DFT results

| Compound | Symmetry | Case | Theory | Result |
|---|---|---|---|---|
| U3Pd3Sb4 | No. 220 | - | r²SCAN | sizes of spin moments (with spin-orbit coupling, U) 2.03 μB |
| NiCu7 | No. 225 | - | r²SCAN | interband ε2 (3 eV) 7.9; interband ε2 (5 eV) 5.8 |
| Tl4Mg3SnF12 | No. 229 | 119Sn Mössbauer effect | r²SCAN | isomer shift against CaSnO3 or SnO2 (Sn) 4.53 mm/s; quadrupole splitting (Sn) 0.00 mm/s |
| CaZrAs2 | No. 160 | - | r²SCAN | absorption of a small sphere in water (400 to 700 nm) 15 μm²/μm³; absorption of a small sphere in water (700 to 1350 nm) 5.1 μm²/μm³ |
| ScRuIn | No. 63 | - | r²SCAN | mean Bader basin volume (Sc) 11.6 Å³; mean Bader basin volume (Ru) 22.0 Å³; mean Bader basin volume (In) 22.2 Å³ |
| MgNiGa6 | No. 166 | - | r²SCAN | interband ε2 (0.5 eV) 97; interband ε2 (0.75 eV) 117; interband ε2 (1 eV) 102; interband ε2 (1.25 eV) 54; interband ε2 (1.5 eV) 34; interband ε2 (2 eV) 29 |
| Ca2InGaF8 | No. 10 | - | r2SCAN shifted to the HSE06 gap | onset of direct absorption at 1 per μm 3.77 eV; theoretical onset above band gap 0.38 eV; onset of direct absorption at 10 per μm 3.81 eV; direct absorption at 589 nm 0.00 per μm; efficiency of an ideal solar cell 0.5 μm thick by direct absorption 0.3 % |
| Sc5Al3 | No. 139 | - | r²SCAN | mean Bader charge (Sc) 1.07 e; mean Bader charge (Al) -1.79 e |